Computed values

With ωB97X-D3(BJ), we obtain for the gas-phase protolysis WH3Br2 + H2 → WH4Br + HBr a bond length r(W–Br) (reactant 1, reacting bond) of 2.37 angstrom, a Mayer's bond order for the reacting tungsten-bromine bond in the first-listed reactant of 1.20, a Hirshfeld partial charge on the W atom of the first reactant of 0.35 e, a reactive hydrogen–hydrogen bond length in the second reactant of 0.76 angstrom and a Mayer bond order of the reactive hydrogen–hydrogen bond in reactant 2 of 1.00.